Simulation summary

We ran DFT-HSE06 on Sc<sub>5</sub>CoNi<sub>4</sub> in P4/mmm (remark: doubtful: it includes the strain energy of another functional's geometry) and found that its formation energy is -0.52 eV per atom.
When PdNiCu in I4mm is calculated with DFT-HSE06 (remark: doubtful: it includes the strain energy of another functional's geometry), the formation energy is -0.07 eV per atom.
When VFe<sub>2</sub>Pt<sub>3</sub> in P4/mmm is calculated with DFT-HSE06 (remark: doubtful: it includes the strain energy of another functional's geometry), the formation energy is -0.57 eV per atom.
We ran DFT (LDA) on Lu<sub>2</sub>SnTe in I-42d (remark: doubtful: it includes the strain energy of another functional's geometry) and found that its formation energy is -0.28 eV per atom.
We ran DFT-r2SCAN on YLuTa<sub>2</sub>O<sub>8</sub> in C2 and found that its formation energy is -3.57 eV per atom.
We ran DFT-HSE06 on KGaPo2 in I4/mcm and found that its formation energy is -0.65 eV per atom.
We ran vdW-DF-cx on ZrTa<sub>2</sub>Al<sub>4</sub> in I4/mmm (remark: doubtful: it includes the strain energy of another functional's geometry) and found that its formation energy is -0.34 eV per atom.
When V<sub>4</sub>Pt in R-3m is calculated with DFT-r2SCAN, the formation energy is -0.32 eV per atom.
When Zn<sub>2</sub>WO<sub>4</sub> in C2/c is calculated with DFT-r2SCAN, the formation energy is -1.76 eV per atom.
We ran DFT-HSE06 on GaAl7Sb4As4 in Pmm2 and found that its formation energy is -0.41 eV per atom.
We ran DFT-HSE06 on VGaO<sub>3</sub> in Cmcm (remark: not the ground state) and found that its formation energy is -2.29 eV per atom.
We ran DFT-r2SCAN on VRh<sub>8</sub> in I4/mmm and found that its formation energy is -0.19 eV per atom.
We ran DFT-HSE06 on Mn2ZnC in R-3m (remark: doubtful: it includes the strain energy of another functional's geometry) and found that its formation energy is 0.29 eV per atom.
When TiTaNi<sub>2</sub>Si<sub>2</sub> in Amm2 is calculated with DFT (LDA) (remark: doubtful: it includes the strain energy of another functional's geometry), the formation energy is -0.43 eV per atom.
When MgCd<sub>2</sub>SSe<sub>2</sub> in Imm2 is calculated with vdW-DF (remark: doubtful: it includes the strain energy of another functional's geometry), the formation energy is -0.95 eV per atom.
When TiSiO<sub>4</sub> in F-43m is calculated with DFT-PBEsol, the formation energy is -2.93 eV per atom.
When NbNiB<sub>2</sub> in Pnma is calculated with SevenNet-l3i5 (machine-learned potential), the formation energy is -0.63 eV per atom.
We ran DFT-r2SCAN on WP2 in C2/m and found that its formation energy is -0.39 eV per atom.
We ran SevenNet-0 (machine-learned potential) on Pd<sub>6</sub>NiSn in P4/mmm and found that its formation energy is -0.20 eV per atom.
When Ba<sub>2</sub>ZrTaO<sub>6</sub> in Fm-3m is calculated with DFT (LDA), the formation energy is -3.49 eV per atom.
We ran MACE-MPA-0 (machine-learned potential) on Co3Ni2 in R-3m and found that its formation energy is 0.01 eV per atom.
When V<sub>2</sub>Fe<sub>4</sub>Ni<sub>3</sub>Pt<sub>3</sub> in I4/mmm is calculated with DFT-PBEsol, the formation energy is -0.24 eV per atom.
We ran DFT-PBEsol on Cs<sub>2</sub>CaI<sub>4</sub> in I4/mmm and found that its formation energy is -1.77 eV per atom.
We ran OFR2 on AlGa<sub>7</sub>B<sub>16</sub> in P6/mmm (remark: doubtful: it includes the strain energy of another functional's geometry) and found that its formation energy is 0.34 eV per atom.